{"compound": "NiSi(010) (clean surface, Pnma indexing, b = shortest axis)", "system": "C atom (bonded to 3 H and C) of intact adsorbed EtCOOH, areal coverage of 0.89 per square nanometer", "method": "RPBE ΔSCF on r2SCAN+rVV10 geometries", "remark": "its lab check passed, but had no case like this; the thin slab distorts; the surface is metastable, as it has a lower form; at best metastable, as a reacted form is lower; a bond of the surface opens", "core-level C 1s binding energy (from the Fermi level, calibrated to one measured line) [eV]": 284.48}
{"compound": "cyclo[C(CHCH)CCCHCH](ads) on NiSi2(111), Si-terminated", "method": "rev-vdW-DF2", "remark": "this method missed its lab check", "formation energy (against CH4(g) and H2(g)) [eV]": 8.67}
{"compound": "gaseous BMe2(OEt)", "system": "name: ethoxydimethylborane", "method": "binary-encounter-Bethe (BEB) theory on Hartree-Fock orbitals with an ωB97M-V threshold", "remark": "not checked against measurements", "peak total electron-impact ionization cross section [Å²]": 14.3, "electron energy at the peak of the ionization cross section [eV]": 78}
{"compound": "α-cristobalite SiO2(101) with 4.9 single silanols per nm²", "system": "N atom (in C4H14N3Sn; bonded to 2 H and Sn; accepting an H bond from O) of the adsorbed product of the step O-Sn(NMe2)3* + NH3 → O-Sn(NH2)(NMe2)2* + HNMe2 (earlier: Sn(NMe2)4 binds at O-H and loses NMe2 as HNMe2), coverage 0.61 per nm²", "method": "PBEsol ΔSCF on r2SCAN+rVV10 geometries", "remark": "its lab check passed, but had no case like this; the product may have lower forms", "core-level N 1s binding energy (from the vacuum level of the adsorbate-free surface, calibrated to one measured line) [eV]": 404.74}
{"compound": "fully H-covered 4H-SiC(0001) (one adatom on each surface Si site)", "system": "O atom (in OH; bonded to H, and to Si of the surface; donating an H bond to N) of reacted N2O (split into N2 (with no bond to the surface) and OH (with H from the slab, on Si)), areal coverage of 1.02 per square nanometer", "method": "r2SCAN ΔSCF on r2SCAN+rVV10 geometries", "remark": "not checked against measurements; other products may be lower", "core-level O 1s binding-energy shift (relative to O bonded to N in gaseous N2O) [eV]": -4.63, "initial-state part of the O 1s shift (relative to O bonded to N in gaseous N2O) [eV]": -2.38, "final-state (screening) part of the O 1s shift (relative to O bonded to N in gaseous N2O) [eV]": -2.25}
{"compound": "amorphous InGaZnO4 with a low mass density of 5.53 g cm⁻³", "system": "O atom (bonded to 1 In, 1 Ga and 2 Zn at 1.86 to 2.25 Å), quenched structure 6, no defects", "method": "r2SCAN with semicore states", "remark": "such values missed their lab check; a learned potential made the glass; the sign means little, as η is near 1", "quadrupole coupling C_Q of ¹⁷O [MHz]": 3.05}
{"compound": "bare Mo(110)", "system": "reaction MoCl5 → MoCl4* + Cl* at a full inhibitor layer of ethanol (bound by EtOH → C2H5O* + ½ H2; 5.9 per nm²), 1.54 nm² cell, gas at 10 Pa", "method": "transition-state theory on rev-vdW-DF2//r2SCAN+rVV10", "remark": "not checked against measurements; an upper limit; the inhibitors move aside, over an unknown barrier; with estimated vibrations", "log10 of the reaction probability per collision (400 °C)": 0.0}
{"compound": "loss of one I atom from adsorbed SiI2 to the surface, forming SiI* and I*, on Si-terminated WSi2(112) in the tetragonal phase", "method": "RPBE//rev-vdW-DF2", "remark": "the saddle is mainly another motion than the bond's breaking", "energy of the transition state relative to the gas-phase reactant [eV]": -1.46}